First-principles data

r2SCAN meta-GGA run on Sr3Mg6Sn2Si3 (strontium magnesium tin silicide) [#176], (12-33) facet (remark: may be polar) finished: surface energy = 0.8 J/m2
r²SCAN+rVV10 run on K2Cu3Se3 (potassium copper selenide) [#36], (131) facet finished: surface energy = 0.3 J/m2
r2SCAN meta-GGA run on SrGa2O4 (strontium gallium oxide) [#62], (100) facet finished: surface energy = 1.0 J/m2
r²SCAN+rVV10 run on Ag2Sn2Te3 (silver tin telluride) [#14], (001) facet finished: surface energy = 0.4 J/m2
r2SCAN meta-GGA run on Y2CrO5 (yttrium chromium oxide) [#62], (010) facet finished: surface energy = 1.1 J/m2
r2SCAN meta-GGA run on B4C(201) slab [#8] (remark: may be polar) finished: surface energy = 3.6 J/m2
r²SCAN+rVV10 run on Cs2CdSnTe4 (cesium cadmium tin telluride) [#70], (021) facet finished: surface energy = 0.2 J/m2
r2SCAN meta-GGA run on MgCdS2 [P-4m2], (112) surface finished: surface energy = 0.6 J/m2
r2SCAN meta-GGA run on orthorhombic perovskite CaIrO3(101) slab finished: surface energy = 1.5 J/m2
r2SCAN meta-GGA run on AgPtRhO4 [Imma], (100) surface (remark: may be polar) finished: surface energy = 1.6 J/m2
r2SCAN meta-GGA run on Fe5CoB2 (iron cobalt boride) [#119], (112) facet finished: surface energy = 2.5 J/m2
r2SCAN meta-GGA run on Pb3GeO4(111) slab [#217] (remark: perhaps lowered by a distortion) finished: surface energy = 0.1 J/m2
r2SCAN meta-GGA run on NiGe4As2 [Pnma], (110) surface, no spin finished: surface energy = 0.6 J/m2
r2SCAN meta-GGA run on MgWMoN4 (magnesium tungsten molybdenum nitride) [#10], (101) facet finished: surface energy = 2.8 J/m2
r2SCAN meta-GGA run on KErO2 (potassium erbium oxide) [#166], (0001) facet finished: surface energy = 0.8 J/m2
r2SCAN meta-GGA run on Li4Mo3CrSi4B4P16(11-20) slab [#160], no spin finished: surface energy = 1.4 J/m2
r2SCAN meta-GGA run on Ca-Cu-Zn-Al compound Ca2Cu3Zn8Al6 [#2], (10-1) facet finished: surface energy = 1.1 J/m2
r2SCAN meta-GGA run on LiSr6Mg23 [Fm-3m], (100) surface, another cut finished: surface energy = 0.7 J/m2
r²SCAN+rVV10 run on Ag3CuSi2Te6 [P1], (1-11) surface finished: surface energy = 0.4 J/m2
r²SCAN+rVV10 run on Ca6BiS2ClF10(100) slab [#107] finished: surface energy = 0.8 J/m2
r²SCAN+U run on delafossite CuRhO2(11-20) slab finished: surface energy = 1.6 J/m2
r2SCAN meta-GGA run on Pb4Sn2TaAsO13 [Pc], (100) surface finished: surface energy = 0.9 J/m2
r2SCAN meta-GGA run on Pd5Si3 [Amm2], (102) surface finished: surface energy = 1.2 J/m2
r2SCAN meta-GGA run on Co-Pt-Al compound Co2PtAl3 [#164], (11-20) facet finished: surface energy = 1.8 J/m2
r2SCAN meta-GGA run on CaSnO3 (calcium tin oxide) [#148], (10-17) facet finished: surface energy = 1.1 J/m2
r²SCAN+U run on MnS (manganese sulfide) [#194], (21-30) facet finished: surface energy = 0.7 J/m2
r²SCAN+rVV10 run on Te3Se(111) slab [#12] finished: surface energy = 0.2 J/m2
r²SCAN+rVV10 run on Fe2RuTe3Se3(001) slab [#31], no spin (remark: may be polar) finished: surface energy = 1.3 J/m2
r2SCAN meta-GGA run on BaHf(BO3)2(10-17) slab [#148] finished: surface energy = 0.8 J/m2
r2SCAN meta-GGA run on BaBi3O4SeI(001) slab [#129] finished: surface energy = 0.2 J/m2
r2SCAN meta-GGA run on ScTiH4 (scandium titanium hydride) [#123], (201) facet finished: surface energy = 1.4 J/m2
r²SCAN+rVV10 run on SiP4Se2(10-2) slab [#2] finished: surface energy = 0.5 J/m2